Computed values

amorphous indium-zinc oxide (5:1 In:Zn), In atom (bonded to 6 O; 3.32 Å from the defect) at interstitial H (charge -1; as H on metal; nearest metals Zn at 1.7 Å, In at 2.0 Å, Zn at 2.5 Å, Zn at 3.2 Å and In at 3.3 Å)
functional: LAK on r2SCAN geometries
remark: such values missed their lab check, which had only other elements; a learned potential made the glass; usually not the lowest form at this charge
¹¹⁵In C_Q: 122 MHz

N2H4 on α-cristobalite SiO2(101) with 4.9 F/nm², undissociated, 0.61 molecules/nm²
functional: r2SCAN+rVV10
surface preparation energy (distortion to the adsorption geometry): 1.01 eV
deformation energy of the adsorbate: 0.05 eV
interaction energy of adsorbate and substrate frozen in their adsorbed geometries: -1.64 eV
dispersion component of the adsorption energy from the nonlocal correlation functional: -0.19 eV
change in zero-point energy upon adsorption: 0.12 eV
ω_max of the adsorbate (harmonic): 3560 1/cm

amorphous In-Ga-Zn-O (In:Ga:Zn = 10:1:1), O atom (bonded to 3 In; 3.49 Å from the defect) at an O vacancy (charge +2; the missing O was bonded to 4 In; nearest metals In at 2.2 Å, In at 2.4 Å, In at 2.7 Å, In at 2.8 Å and In at 3.5 Å)
functional: HSE06 on r2SCAN geometries
remark: such values missed their lab check; a learned potential made the glass
¹⁷O quadrupole coupling C_Q (eQV_zz/h): 5.73 MHz

monoclinic HfO2 (P21/c), Si on Hf's site next to Sr on Hf's site, charge -1, spin 1/2, about C1 symmetry, nucleus: Hf with 7 O at 1.99 to 2.27 Å, 2.16 Å from the atom with the most spin
functional: HSE06 hybrid DFT
remark: this charge is never the stable one
spin density integrated over the atom's Voronoi cell: -0.014 electrons
integrated s spin density inside the atomic PAW sphere: -0.001 electrons
net p-electron spin within the atom's projector augmented-wave sphere: -0.001 electrons
d-orbital spin population in the atom's PAW sphere: -0.013 electrons

mono-F-terminated Ge(110), one F per top-layer Ge, etch step F(g) → F (on its neighbour Ge), with the surface's Ge-Ge parted (the first reaction of F• near the Ge-Ge chain bond of (*Ge)(*GeF)2GeF), in-plane supercell area: 1.36 nm2
functional: r2SCAN+rVV10
difference in zero-point vibrational energy between the product and the separated reactants: 0.05 eV

gas-phase reaction of WBr5 with CH3CH(CH3)OH to form W(CH3CH(CH3)O)Br4 by proton transfer and HBr elimination
functional: r2SCAN-D4//ωB97X-D3(BJ)
remark: the same calculation in ωB97M-V missed its lab check on activation energies; strong spin-orbit coupling is left out
activation enthalpy at 298 K relative to the separated reactants on the doublet surface: -23.6 kJ/mol

InGaZnO4 quenched into the amorphous state at 3 K ps⁻¹, O atom (bonded to 3 In and 1 Ga at 2.04 to 2.36 Å), undefected host, quenched structure no. 6
functional: HSE06 on r2SCAN geometries
remark: such values missed their lab check; a learned potential made the glass
¹⁷O quadrupole coupling C_Q (eQV_zz/h): 1.42 MHz

rutile SnO2 (P42/mnm), Al on Sn's site next to Al on Sn's site, charge -1, spin 1/2, about Cs symmetry, nucleus: Sn with 6 O at 2.05 to 2.10 Å, 4.69 Å from the atom with the most spin, mean of 2 alike
functional: r2SCAN on HSE06 geometries
spin density integrated over the atom's Voronoi cell: 0.000 electrons

Ag (silver) (Fm-3m, cubic), freestanding (111) thin film (t = 1.19 nm), 5 layers of atoms, upper face decorated with ordered nitrogen adatoms (6.9 nm⁻²), J ∥ [10-1], T = 300 K
functional: PBEsol on rescaled r2SCAN geometries
remark: not checked against measurements; functionals differ widely on its moments
ballistic conductance per unit width for a Fermi level shift of -0.2 eV: 8.49 G₀/nm
ballistic conductance per unit width for a Fermi level shift of -0.1 eV: 8.50 G₀/nm
ballistic conductance per unit width for a Fermi level shift of +0.1 eV: 7.83 G₀/nm
ballistic conductance per unit width for a Fermi level shift of +0.2 eV: 8.35 G₀/nm

reaction AlH(EtCp)* → Al(EtCp)* + H* on Al/Co-terminated CoAl(110)
functional: harmonic transition-state theory on r2SCAN+rVV10//rev-vdW-DF2
remark: the same calculation in rev-vdW-DF2 missed its lab check on barriers; an adsorbate's ring lies on the surface, and has nearly left its metal; the slab's lower magnetic state isn't used
decadic logarithm of the forward rate coefficient in s⁻¹ at 200 °C: 12.8
decadic logarithm of the forward rate coefficient in s⁻¹ at 300 °C: 12.9
decadic logarithm of the forward rate coefficient in s⁻¹ at 400 °C: 12.9

aqueous [Sb(OH)6]⁻ + C6H8O7 ⇌ [Sb(C6H5O7)(OH)3]⁻ + 3 H2O, ligand, in any protonation state: citrate
functional: ωB97M-V/C-PCM//B3LYP-D4 with no outer waters
remark: not checked against measurements, and ωB97M-V/SMD's mean absolute error on binding constants is 9.3 log units
common logarithm of the reaction equilibrium constant at 25 °C: 12.1

gas-phase reaction of WCl5 with CH3C(O)OH to form W(CH3C(O)O)Cl4 by proton transfer and HCl elimination
functional: transition-state theory with Eckart tunneling on ωB97M-V//ωB97X-D3(BJ)
remark: this method missed its lab check on rates; part of the path wasn't followed, so the barrier may be higher; overstated, as the saddle lies below the reactants; strong spin-orbit coupling is left out
log₁₀ of the rate coefficient in cm³ molecule⁻¹ s⁻¹ at 100 °C in the high-pressure limit: -13.1
log₁₀ of the rate coefficient in cm³ molecule⁻¹ s⁻¹ at 200 °C in the high-pressure limit: -13.3
log₁₀ of the rate coefficient in cm³ molecule⁻¹ s⁻¹ at 300 °C in the high-pressure limit: -13.4
log₁₀ of the rate coefficient in cm³ molecule⁻¹ s⁻¹ at 400 °C in the high-pressure limit: -13.4

Nb on Hf's site near the interface of monoclinic HfO2(001) on amorphous SiO2, depth 1.0 Å into m-HfO2 measured from interface 2, 7 O neighbours
functional: TASK
remark: one site in one model; the same calculation in HSE06 missed its lab check
CTL (+1/0) relative to the m-HfO2 VBM: 4.04 eV
CTL (0/-1) relative to the m-HfO2 VBM: 4.68 eV

zinc-blende GaP (F-43m), O on P's site next to Si on Ga's site, charge +1, spin 1/2, about Cs symmetry, nucleus: P with 4 Ga at 2.33 to 2.38 Å, 2.33 Å from the atom with the most spin, mean of 2 alike
functional: DD-PBE0 on HSE06 geometries
remark: this charge is never the stable one
spin density integrated over the atom's Voronoi cell: 0.034 electrons

Ti (P63/mmc), La migration by the vacancy mechanism, on Ti's site, paired with a vacancy of Ti
functional: r2SCAN meta-GGA
transition-state lanthanum magnetic moment: 0.02 Bohr magnetons
V_rel (saddle point): 5.3 Å³
shortest La-Ti interatomic distance at the saddle point: 2.84 Å

interstitial O near the interfaces of the Hf0.5Zr0.5O2/SiO2/Si(001) structure, SiO2/Si(001) interface 1 (upper Si face), 0.9 Å into the a-SiO2, bound to 2 Si in the +1 charge state and 2 Si in the -2 state
functional: HISS
remark: one site in one model; its rebonding leaves an atom further out short of a bond; the defect moves or rebonds away from this site; not converged with the cell's size; its depth differs with its charge; the same calculation in HSE06 missed its lab check
U_eff = E(q+1) + E(q−1) − 2E(q) at q = -1: -2.19 eV

θ-CuAl2 (112)[1-10] symmetric tilt grain boundary with Ru replacing Al, solute coverage of 1.21 nm⁻²
functional: RPBE
remark: not checked against measurements; may include another fault beside the boundary; a lower structure may exist; a lower, rearranged form isn't counted
most-stable-site segregation energy, bulk CuAl2 same-site reference, negative when bound: -1.09 eV

CH3CH(CH3)OH* → CH3CH(CH2)OH* + H* on Rh(111) already carrying 3.0 × 10¹⁴ CH2CHCH2/cm², periodic surface cell of 1.01 square nanometres
functional: RPBE//rev-vdW-DF2
remark: any barrier to entering the layer is left out
transition-state energy referenced to the vapor-phase reactant: 1.70 eV

reaction Ti(N(CH3)2)2Cl2* + SiH3* → Ti(N(CH3)2)2Cl* + SiH3Cl* on Si/Ti-terminated C54-TiSi2(131) (axes a < b < c)
functional: r2SCAN+rVV10//rev-vdW-DF2
remark: the same calculation in rev-vdW-DF2 missed its lab check
activation energy Ea (reference: reactants adsorbed separately): 1.54 eV

Al on Si's site near the interface of SiO2 on Si3N4, 1.1 Å into the amorphous SiO2 from interface 2, at a site bonded to 1 N + 3 O
functional: TASK
remark: one site in one model; shallow levels aren't counted
stable charge state across the a-Si3N4 band gap: -1 e

Re-substituted 2H-WSe2 (P63/mmc, 3.12% of W replaced, N_Re = 5.0×10²⁰ cm⁻³), bulk vdW solid, neutral dopant array, undoped-host lattice parameters from r2SCAN+rVV10, site point group mm2, SOC off
functional: TASK on r2SCAN+rVV10 geometries
remark: not checked against measurements; another form is close in energy, and other methods may prefer it
percentage contribution of rhenium to the conduction band minimum (CBM): 8.8 %
exchange splitting of the conduction band minimum (minority minus majority spin): -0.111 eV

the gas-phase protolysis Cu(iPr-amd) + H2O2 → Cu(OOH) + HiPr-amd, HiPr-amd: N,N'-diisopropylacetamidine, iPr-amd: N,N'-diisopropylacetamidinate
functional: ωB97M-V//ωB97X-D3(BJ)
remark: this method missed its lab check on transition metals' reaction enthalpies
enthalpy of reaction at 298 K: 44.7 kJ/mol
ΔG_rxn (100 °C, 1 bar): 33.9 kJ/mol
ΔG_rxn (200 °C, 1 bar): 30.6 kJ/mol
ΔG_rxn (300 °C, 1 bar): 27.3 kJ/mol
ΔG_rxn (400 °C, 1 bar): 23.9 kJ/mol

unsaturated bond on a Ga atom bonded to three N atoms, close to the interface of HfO2 on GaN(0001), 0.7 Å into the GaN from interface 1, the Ga face, (0001), of GaN against HfO2, total charge 0, reaction: Ga• + HF → Ga-F + H
functional: r2SCAN + transition-state theory with a kT/h prefactor
remark: one path at one site in one model; the released atom ends up bonded, not free; not checked against measurements
order of magnitude, log10(k/s⁻¹), of the forward rate with zero-point vibrational energy correction at 125 °C: 5.3
order of magnitude, log10(k/s⁻¹), of the forward rate with zero-point vibrational energy correction at 400 °C: 8.7

monoclinic zirconia (P2_1/c, monoclinic), Hf atom occupying a Zr lattice site paired with a N atom occupying an O lattice site, C1-symmetric defect at the 3-fold O site, q = +2
functional: PBEsol at r2SCAN's lattice
nitrogen–oxygen bond distance in the defect center: 1.378 Å